Computed values

compound  symmetry  functional  average net Bader charge per Rb atom [e]  average net Bader charge per Au atom [e]  average net Bader charge per P atom [e]
Au2RbP  Cmcm, No. 63  r²SCAN+rVV10  0.81  -0.32  -0.16